{"compound": "beta-Si3N4", "space_group": "P63/m", "system": "Ir on Si's site, charge -2, spin 1/2, about C1 symmetry, nucleus: Si with 4 N at 1.64 to 1.76 Å, 3.14 Å from the atom with the most spin", "method": "HSE06 hybrid DFT", "remark": "the ground state is unsure; the isotropic part lacks core polarization", "²⁹Si isotropic hyperfine coupling constant [MHz]": 8.96, "²⁹Si anisotropic HFCC A_aniso (A∥ = A_iso + 2A_aniso) [MHz]": -0.97}
{"compound": "interstitial H in amorphous In2O3 (in cells of 150 atoms)", "system": "18 sampled sites that can trap electrons, Fermi level at the conduction band minimum", "method": "HISS", "remark": "a learned potential made the glass; not checked against measurements", "share of sites most stable in charge state +1 [%]": 100}
{"compound": "hydroxylated α-cristobalite SiO2(101) with 4.9 single silanols per nm²", "system": "reaction O-SiH3* + H2O2 → O-SiH2(OH)* + H2O (oxidant's insertion; following O-H* + SiH3(NiPr2) → O-SiH3* + HNiPr2; the grafted Si is bonded to one O of the surface), surface cell area 1.63 nm²", "method": "ωB97M-V//r2SCAN+rVV10", "remark": "not checked against measurements", "activation barrier relative to the adsorbed state [eV]": 1.45}
{"compound": "interstitial H near the Al2O3/Ge(001) interface", "system": "0.5 Å into the amorphous Al2O3 from interface 2, the lower (001) face of Ge against Al2O3, bonded to 1 O at charge +1, bonded to 1 O at charge -1", "method": "HSE06 hybrid DFT", "remark": "one site in one model; shallow levels aren't counted; the H stays a proton, with its electrons on the stack's own atoms", "stable charge state at the Ge VBM [e]": 1, "stable defect charge at the n-type limit of the Ge gap (E_F = E_CBM) [e]": -1}
{"compound": "amorphous In-Ga-Zn-O (In:Ga:Zn = 2:3:1)", "system": "O atom (bonded to 1 In and 3 Ga at 1.88 to 2.30 Å), defect-free quenched configuration #5", "method": "r2SCAN meta-GGA", "remark": "such values missed their lab check; a learned potential made the glass", "nuclear quadrupole coupling constant C_Q of ¹⁷O [MHz]": -2.15, "electric-field-gradient (EFG) asymmetry η": 0.35}
{"compound": "splitting of the Si–Br bond in Si(SiH3)3–Br (a cluster mimicking Si after halogen-based etching) by molecular water under aqueous conditions", "system": "extra explicit H2O: 4, medium: pure water, mechanism: associative", "method": "PBE0-D3(BJ)/SMD//B3LYP-D4", "remark": "this method missed its lab check", "G_rel of the reactant complex (RC) at 25 °C, with the infinitely separated reactants set to zero [kJ mol⁻¹]": 29.1, "Gibbs energy of the addition intermediate at 25 °C measured from the isolated reactants [kJ mol⁻¹]": 14.7, "free energy of the product complex with respect to the isolated reactants at 25 °C [kJ mol⁻¹]": -11.6}
{"compound": "amorphous InGaZnO4 slab bearing 6.9 OH per square nanometer of surface", "system": "band of the Ga-O stretch of OH bonded to Ga (the lower in wavenumber of 2 such; one mode per cell) at the reacting site before the step O-ZrCl3* + H2O → O-ZrCl2(OH)* + HCl (earlier: ZrCl4 binds at O-H and loses Cl as HCl), 1.2 nm² supercell", "method": "rev-vdW-DF2", "remark": "one small patch, and a learned potential made the glass; other bonds also changed, which the equation doesn't show", "mean length of the bonds involved in the stretch [Å]": 1.830}
{"compound": "hydroxylated bixbyite Y2O3(111), with 3.1 bridging OH per nm²", "system": "reaction O-H* + YCp3 → O-Y(C5H5)2* + CpH (first ligand exchange), 1.94 nm² cell", "method": "transition-state theory on HSE06-D3(BJ)//r2SCAN+rVV10", "remark": "r2SCAN+rVV10 missed its lab check on barriers; a higher saddle may lie on the way", "log10 of the rate coefficient in s⁻¹ for crossing the barrier out of the adsorbed state at 100 °C": 3.9, "log10 of the rate coefficient in s⁻¹ for crossing the barrier out of the adsorbed state at 200 °C": 5.8, "log10 of the rate coefficient in s⁻¹ for crossing the barrier out of the adsorbed state at 300 °C": 7.1, "log10 of the rate coefficient in s⁻¹ for crossing the barrier out of the adsorbed state at 400 °C": 8.0}
{"compound": "Ru(EtCp)2 adsorbed on bare TiN(111), ending in Ti", "system": "coverage 0.68 per nm², reacted: split into RuC14H16 (on Ti) and 2 × H (on Ti), 3 Ru-C and 3 C-H bonds opened and 1 Ru-H bond formed", "method": "rev-vdW-DF2", "remark": "the same calculation in r2SCAN+rVV10 missed its lab check; other products may be lower", "reactive adsorption energy relative to the gas-phase molecule (negative = exothermic) [eV]": -7.25}
{"compound": "tetragonal InAlP2", "space_group": "P-4m2, No. 115", "system": "W interstitial defect", "method": "r2SCAN with HSE06 band edges", "remark": "a lower state may be missing; a charge may not be stable", "upper limit of the stable charge-state range [e]": 4}
{"compound": "clean Ir(111)", "system": "ordered monolayer of the thiol C12H10S (R-SH → RS* + ½ H2, R = biphenyl-4-yl), surface density 5.24 molecules per nm², 2 in each cell", "method": "rev-vdW-DF2", "average number of molecule–surface bonds [per molecule]": 3, "average S–Ir bond length (molecule–surface) [Å]": 2.34}
{"compound": "m-ZrO2(001) with 7.5 bridging OH nm⁻², after Cl substitution of 7.5 OH nm⁻²", "system": "removal of one surface atom as ZrCl4(g), surface unit cell of 1.07 nm²", "method": "RPBE//r2SCAN+rVV10", "remark": "not checked against measurements; an upper bound", "lowest removal energy found among the sites, with any ligands supplied by the surface [eV]": -1.27}